First-principles data

KLaSn₂O₆ [I4̄2m] was studied in PBEsol, where its formation energy equals -2.15 eV/atom.
Cs₂TeCl₄Br₂ [I4/mmm] was studied in SevenNet-l3i5 (machine-learned potential), where its formation energy equals -1.31 eV/atom.
Zr4AlAs [P4/mcc] was studied in PBEsol, where its formation energy equals -0.68 eV/atom.
trigonal silver fulminate (AgNCO) [R3̄] was studied in LDA (remark: doubtful: it includes the strain energy of another functional's geometry), where its formation energy equals 0.28 eV/atom.
ordered Sc₀.₁In₀.₃Ga₀.₂Al₀.₄N [C2] was studied in HSE06, where its formation energy equals -0.84 eV/atom.
CuSnSbSe₃ [P2₁/m] was studied in r2SCAN (remark: doubtful: it includes the strain energy of another functional's geometry), where its formation energy equals -0.24 eV/atom.
GaAl3P3Sb [R3m] was studied in MACE-MPA-0 (machine-learned potential), where its formation energy equals -0.42 eV/atom.
Within PBEsol, Rb₂MgMnF₆ [P4/mmm] (remark: not the ground state) is found to have a formation energy of -2.91 eV/atom.
Ta₄CoSi [I422] was studied in HSE06 (remark: doubtful: it includes the strain energy of another functional's geometry), where its formation energy equals -0.39 eV/atom.
Within r2SCAN, Ag₇Cu₃ [P4/mmm] is found to have a formation energy of 0.04 eV/atom.
Within r2SCAN, VW₄Sn [Amm2] is found to have a formation energy of 0.28 eV/atom.
Within PBEsol, Cs₂SiH₆ [Fm3̄m] is found to have a formation energy of -0.26 eV/atom.
ordered Cs₀.₅Rb₀.₅CdSb₀.₂₅As₀.₇₅ [I4mm] was studied in PBEsol+D3(BJ) (remark: doubtful: it includes the strain energy of another functional's geometry), where its formation energy equals -0.38 eV/atom.
Within PET-OMat-S (machine-learned potential), FePtCo2Mn8 [Pm] is found to have a formation energy of -0.01 eV/atom.
CaNi4Sb2 [P42/mnm] was studied in rMS-RPBEl (remark: doubtful: it includes the strain energy of another functional's geometry), where its formation energy equals -0.31 eV/atom.
Within optB88-vdW, Ga5N3S3 [Pmm2] (remark: doubtful: it includes the strain energy of another functional's geometry) is found to have a formation energy of -0.71 eV/atom.
Ba₄LiAg₃Cu₄As₈ [I4̄2m] was studied in HSE06, where its formation energy equals -0.65 eV/atom.
Mn₂Zr₂CGe₂ [I4/mmm] was studied in r2SCAN, where its formation energy equals -0.65 eV/atom.
Within rev-vdW-DF2, CsRbPdSe2 [Imm2] (remark: doubtful: it includes the strain energy of another functional's geometry) is found to have a formation energy of -0.91 eV/atom.
In₃AsSSe₂ [Pmn2₁] was studied in HSE06, where its formation energy equals -0.55 eV/atom.
Within r2SCAN+D3(BJ)-ATM, Ca₃Pd₂In₃Ge [P6̄2m] is found to have a formation energy of -0.67 eV/atom.
ZrSn₂S₂Se₄ [Cm] was studied in PET-MAD-S 1.6+D3(BJ) (machine-learned potential), where its formation energy equals -0.86 eV/atom.
LiNbO3-type ZnSnO3 [R3c] was studied in HSE06, where its formation energy equals -1.62 eV/atom.
In3GaTe4 [R-3m] was studied in HSE06 (remark: doubtful: it includes the strain energy of another functional's geometry), where its formation energy equals -0.32 eV/atom.